Crystal  System  Theory  Remark  Result
H-terminated Si(111) (one H per surface Si atom)  etch step (*Si)SiH2Cl → *SiCl + SiH2(g) (SiH2 leaving), cell area 1.15 nm²  r2SCAN+rVV10  -  zero-point correction to the reaction energy (to the separated products) -0.17 eV
amorphous SiO2 with 4.1 Si-CH3 per nm²  etch step (*O)2Si(CH3)2 + HF(g) + H2O(g) → (*O)SiF(CH3)2 + *OH + H2O(g) (HF breaking the Si-O back bond, with H2O as the proton's relay), at the Si that starts bonded to O at 1.64, O at 1.65, C at 1.84 and C at 1.85 Å, whose 1.65 Å bond breaks, 1.45 nm² cell  r2SCAN+rVV10  may include the release of crowding strain; one patch of a glass that a learned potential made; one site of one small amorphous model  zero-point energy correction to the reaction energy from separated reactants to separated products 0.05 eV
Cu(100) with 3.9×10¹⁴ Cl/cm² on its terrace  etch step *CuCl + *Cl → CuCl2(g) (the Cu is an adatom, and takes Cl from the terrace), 1.01 nm² supercell  r2SCAN+rVV10  the open-shell product is less sure  ΔZPE for the step to the separated products -0.02 eV
GaN(0001), with three Cl for every four top Ga atoms  etch step *GaCl2 + HF(g) → *GaCl2-F + H (on 1 N) (HF splitting its H-F bond), 1.05 nm² supercell  r2SCAN+rVV10  other bonds change too; the polar slab has an unscreened field; the product isn't quite the equation's  ZPE correction to the reaction energy (separated reactants → product) 0.13 eV
amorphous MgSiO3  reaction Si-O + HF → Si-F + H-O of one molecule with one Si-O bond, at one 1.64 Å bond picked for a low transition state, with the attacked Si bonded to 4 O, and the leaving O to 1 Si and 2 Mg at angles of 125° and 141° to the bond  r2SCAN+rVV10  a learned potential made the glass; other bonds change too; the molecule splits at another bond first  zero-point energy correction to the reaction energy (relative to the free gas and the empty glass) 0.11 eV
amorphous Ta3N5  reaction Ta-N + HF → Ta-F + H-N of one molecule with one Ta-N bond, at one 1.96 Å bond picked for a low transition state, with the attacked Ta bonded to 5 N, and the leaving N to 3 Ta at angles of 98° and 151° to the bond  r2SCAN+rVV10  a learned potential made the glass; other bonds change too; the molecule falls apart with no barrier; the attacked bond doesn't fully break  zero-point energy correction to the reaction energy (relative to the free gas and the empty glass) 0.11 eV
β-Si3N4(0001), surface coverage 6.0 NH2 nm⁻² and 6.0 NH nm⁻²  reaction N-H* + N-SiH2Cl* → (N)2SiH2* + HCl (later ligand exchange; following N-H* + SiH2Cl2 → N-SiH2Cl* + HCl; the grafted Si is bonded to one NH of the surface), 1.50 nm² supercell  r2SCAN+rVV10  may be largely strain; other bonds change too  zero-point vibrational contribution to the energy of reaction to the separated products -0.14 eV
adsorbate-free Mo(110)  reaction GeH4 → GeH3* + H* (dissociative adsorption), 1.12 nm² supercell  r2SCAN+rVV10  other bonds change too  ZPE correction to the reaction energy, separated reactants → product -0.07 eV
Hf2Si2O5N2 glass  reaction Si-N + HF → Si-F + H-N of one molecule with one Si-N bond, at one 1.68 Å bond picked as typical, with the attacked Si bonded to 3 O and 1 N, and the leaving N to 2 Si and 1 Hf at angles of 117° and 121° to the bond  r2SCAN+rVV10  a learned potential made the glass; other bonds change too; the molecule splits at another bond first  zero-point energy correction to the reaction energy (relative to the free gas and the empty glass) 0.12 eV
amorphous InGaZnO4 with 6.9 OH per nm²  reaction O-H* + O-Mg(C5H5)* → (O)2Mg* + CpH (later ligand exchange; following O-H* + MgCp2 → O-Mg(C5H5)* + CpH; the grafted Mg is bonded to one O and one OH of the surface), 1.16 nm² cell  r2SCAN+rVV10  may be largely strain; one patch of a glass that a learned potential made  zero-point vibrational contribution to the energy of reaction to the separated products -0.04 eV
(100)-(2×1) Si0.5Ge0.5 with one F on each dimer atom  etch step (*Ge)SiF3 → *GeF + SiF2(g) (SiF2 leaving; once the site has reacted with 2 F2), initial bond lengths at one Si site: Si–F 1.56, 1.59, 1.59 Å, Si–Ge 2.36 Å, cell area 1.22 nm²  r2SCAN+rVV10  one random arrangement of the alloy; other bonds change too  ΔZPE for the step to the separated products -0.10 eV
pristine α-Al2O3(1-102)  etch step HBr(g) → Br (on 1 Al) + H (on 1 O) (HBr splitting its H-Br bond, starting over Al and O), cell area 1.22 nm²  r2SCAN+rVV10  -  zero-point energy correction to the reaction energy relative to the separated reactants 0.16 eV
F-terminated β-Ga2O3(010) (11.6 F/nm²)  ligand transfer F* + Al(CH3)3 → CH3* + AlF(CH3)2, which hands CH3 to a top Ga atom (originally bonded to 3 F and 2 O), 1.37 nm² supercell  r2SCAN+rVV10  the surface is metastable, as it has a lower form  zero-point energy correction to the reaction energy, from separated reactants to separated products 0.06 eV
amorphous HfO2 with 6.7 F per nm²  ligand transfer F* + Ga(NMe2)3 → NMe2* + GaF(NMe2)2, which hands NMe2 to a top Hf atom (originally bonded to 5 F and 1 O), 1.19 nm² cell  r2SCAN+rVV10  one patch of a glass that a learned potential made; the product has a lower form; the surface is metastable, as it has a lower form  zero-point energy correction to the reaction energy, from separated reactants to separated products 0.00 eV
hydroxylated wurtzite ZnO(0001) surface with a bridging OH density of 5.6 nm⁻²  reaction O-H* + ZrCl4 → O-ZrCl3* + HCl (first ligand exchange), 1.08 nm² supercell  r2SCAN+rVV10  the polar slab has an unscreened field  zero-point energy correction to the reaction energy from the separated reactants to the separated products -0.08 eV
otherwise H-terminated Ge(110)  reaction SnCl4(g) → SnCl3* + Cl* (dissociative adsorption) at two bonded surface atoms (bare Ge and bare Ge), 1.36 nm² supercell  r2SCAN+rVV10  -  ZPE correction to the reaction energy, separated reactants → product 0.03 eV
bare anatase TiO2(101)  etch step *TiCl3 + HCl(g) → *TiCl3-Cl + H (on 1 O) (HCl splitting its H-Cl bond; once the site has reacted with 3 HCl), 1.16 nm² cell  r2SCAN+rVV10  other bonds change too; the product isn't quite the equation's  ZPE correction to the reaction energy (separated reactants → product) 0.15 eV
adsorbate-free Ru(0001)  reaction MoOCl4 → MoOCl3* + Cl* (dissociative adsorption), 1.01 nm² supercell  r2SCAN+rVV10  other bonds change too  ZPE correction to the reaction energy, separated reactants → product 0.00 eV
methylated silica glass (SiCOH) with equal numbers of methyl groups and Si atoms (simulation cell Si22C22O33H66)  reaction Si-O + NH3 → Si-NH2 + H-O of one molecule with one Si-O bond, single site chosen for a low-energy transition state: bond length 1.63 Å, Si under attack with 3 O and 1 C neighbors, departing O with 2 Si neighbors and a bond angle of 140°  r2SCAN+rVV10  the glass is a bond-switching model  zero-point energy correction to the reaction energy (relative to the free gas and the empty glass) 0.08 eV
otherwise H-passivated 4H-SiC(0001)  reaction SiH2(g) → SiH2* (addition to dangling bonds; the Si atom bridges the two sites) at two neighbouring top atoms (bare Si and bare Si), 0.98 nm² supercell  r2SCAN+rVV10  a structure isn't fully relaxed; its electronic state is in doubt  ZPE correction to the reaction energy, separated reactants → product 0.18 eV
amorphous Si2N2O with 1.7 NH2, 3.4 OH and 3.4 NH per nm²  reaction NH2* + aniline → NHPh* + NH3 (surface group's replacement), cell area 1.18 nm²  r2SCAN+rVV10  its edge-sharing tetrahedra may be unusually reactive; one patch of a glass that a learned potential made  zero-point energy correction to the reaction energy (separated reactants to separated products) -0.07 eV
a-SiBCN (8 at.% H, Si28B24N54C8H10 supercell)  reaction Si-C + H2O → Si-OH + H-C of one molecule with one Si-C bond, at one 1.97 Å bond picked for a low product, with the attacked Si bonded to 3 N and 1 C, and the leaving C to 4 Si at angles of 94°, 115° and 116° to the bond  r2SCAN+rVV10  the glass is a bond-switching model; other bonds change too; this glass's gap and easiest reactions may be those of defects; the molecule splits at another bond first  zero-point energy correction to the reaction energy (relative to the free gas and the empty glass) 0.14 eV
Al(111) with 3.6×10¹⁴ F/cm² on its terrace  etch step *AlF + *F → AlF2(g) (the Al is an adatom, and takes F from the terrace), 1.10 nm² supercell  r2SCAN+rVV10  the open-shell product is less sure  ΔZPE for the step to the separated products -0.03 eV
W(110) with 0.9×10¹⁴ I/cm² on its terrace  etch step *WI2 + *I → WI3(g) (the W is an adatom, and takes I from the terrace), 1.13 nm² supercell  r2SCAN+rVV10  other bonds change too; the open-shell product is less sure  ΔZPE for the step to the separated products -0.03 eV
Nb(110) with 0.8×10¹⁴ Br/cm² on its terrace  etch step *Nb + *Br → NbBr(g) (the Nb is an adatom, and takes Br from the terrace), 1.23 nm² supercell  r2SCAN+rVV10  the open-shell product is less sure  ΔZPE for the step to the separated products -0.05 eV
clean GaAs(001) with the β2(2×4) reconstruction  reaction GaCl3(g) → GaCl2* + Cl* (dissociative adsorption; GaCl2 goes to the Ga atom and Cl to the As atom) at a threefold atom at the trench's edge and the dimer atom that it bears (bare Ga and bare As), 2.55 nm² supercell  r2SCAN+rVV10  one fragment hasn't reached its own site; other bonds change too  ZPE correction to the reaction energy, separated reactants → product 0.00 eV